Cr2SnTe5 [C2/m, no. 12] by r²SCAN+rVV10 => density 6.45 g/cm³, decomposition energy (negative if stable) 26 meV/atom, energy of cohesion 3.27 eV atom⁻¹, N(E_F) 0.28 per eV per atom
Rh2SiSe5 [Pnnm, no. 58] by r²SCAN+rVV10 => density 6.37 g/cm³, decomposition energy (negative if stable) 205 meV/atom, energy of cohesion 4.08 eV atom⁻¹, N(E_F) 0.58 per eV per atom
CuBO2 [I-4, no. 82] by DFT (r2SCAN) => density 3.57 g/cm³, decomposition energy (negative if stable) 299 meV/atom, energy of cohesion 5.47 eV atom⁻¹
PtGe3 [Cmcm] by DFT (r2SCAN) => density 9.37 g/cm³, decomposition energy (negative if stable) 355 meV/atom, energy of cohesion 4.23 eV atom⁻¹, N(E_F) 0.54 per eV per atom
Tl2SrAs2O7 [R-3m, no. 166] by DFT (r2SCAN) => density 5.19 g/cm³, decomposition energy (negative if stable) 85 meV/atom, energy of cohesion 4.26 eV atom⁻¹
AcMn2Si2 [I4/mmm, no. 139] by DFT (r2SCAN) => density 6.62 g/cm³, decomposition energy (negative if stable) -68 meV/atom, energy of cohesion 4.42 eV atom⁻¹, N(E_F) 0.44 per eV per atom
W5Ge3 [I4/mcm, no. 140], NSP calculation by DFT (r2SCAN) => density 15.62 g/cm³, energy of cohesion 6.21 eV atom⁻¹, N(E_F) 0.50 per eV per atom
Sc8Ti10N21 [Cm, no. 8] by DFT (r2SCAN) => density 4.41 g/cm³, decomposition energy (negative if stable) 61 meV/atom, energy of cohesion 6.46 eV atom⁻¹, N(E_F) 0.08 per eV per atom
Cu3GeO5 [P63/mmc, no. 194] by DFT (r2SCAN) => density 5.42 g/cm³, decomposition energy (negative if stable) 287 meV/atom, energy of cohesion 4.14 eV atom⁻¹, N(E_F) 0.65 per eV per atom
Hg6TiV2S6 [R-3, no. 148] by DFT (r2SCAN) => density 7.71 g/cm³, decomposition energy (negative if stable) 49 meV/atom, energy of cohesion 3.01 eV atom⁻¹, N(E_F) 0.41 per eV per atom
Zn3VO5 [P-1] by r²SCAN+U+rVV10 => density 5.15 g/cm³, decomposition energy (negative if stable) 70 meV/atom
SnVO2 [P-3] by r²SCAN+U+rVV10 => density 5.05 g/cm³, decomposition energy (negative if stable) 90 meV/atom, N(E_F) 0.33 per eV per atom
ZrTiZn4 [F-43m, no. 216] by DFT (r2SCAN) => density 7.07 g/cm³, decomposition energy (negative if stable) -5 meV/atom, energy of cohesion 3.05 eV atom⁻¹, N(E_F) 0.37 per eV per atom
Y2Mn3Ge [R-3m] by DFT (r2SCAN) => density 5.84 g/cm³, decomposition energy (negative if stable) 141 meV/atom, energy of cohesion 3.94 eV atom⁻¹, N(E_F) 0.55 per eV per atom
InW2N5 [Cccm] by DFT (r2SCAN) => density 5.52 g/cm³, decomposition energy (negative if stable) 145 meV/atom, energy of cohesion 5.52 eV atom⁻¹
Ba2HfOS3 [I4/mmm, no. 139] by DFT (r2SCAN) => density 5.40 g/cm³, decomposition energy (negative if stable) 28 meV/atom, energy of cohesion 5.78 eV atom⁻¹
Ba5LaRu2Nb8O30 [P4/m, no. 83] by DFT (r2SCAN) => density 5.95 g/cm³, decomposition energy (negative if stable) 27 meV/atom, energy of cohesion 6.47 eV atom⁻¹, N(E_F) 0.07 per eV per atom
ErZrSbO5 [P4mm, no. 99] by r²SCAN+rVV10 => density 5.80 g/cm³, decomposition energy (negative if stable) 351 meV/atom
Ta24Os5Au3 [P4/mmm, no. 123] by DFT (r2SCAN) => density 17.93 g/cm³, decomposition energy (negative if stable) 158 meV/atom, energy of cohesion 7.69 eV atom⁻¹, N(E_F) 0.71 per eV per atom
AuRhGe2S6 [Pc, no. 7] by r²SCAN+rVV10 => density 5.06 g/cm³, decomposition energy (negative if stable) 23 meV/atom, energy of cohesion 4.03 eV atom⁻¹
CaHg2O3 [C2] by DFT (r2SCAN) => density 7.96 g/cm³, decomposition energy (negative if stable) 3 meV/atom, energy of cohesion 3.33 eV atom⁻¹
Tb2CdGe2 [P4/mbm, no. 127] by DFT (r2SCAN) => density 8.53 g/cm³, decomposition energy (negative if stable) -43 meV/atom, N(E_F) 0.28 per eV per atom
Fe3Cu5 [P21/m, no. 11] by DFT (r2SCAN) => density 8.69 g/cm³, decomposition energy (negative if stable) 23 meV/atom, energy of cohesion 4.16 eV atom⁻¹, N(E_F) 0.48 per eV per atom
LuMn2GaGe [I4mm, no. 107] by DFT (r2SCAN) => density 8.11 g/cm³, decomposition energy (negative if stable) 18 meV/atom, energy of cohesion 3.98 eV atom⁻¹, N(E_F) 0.49 per eV per atom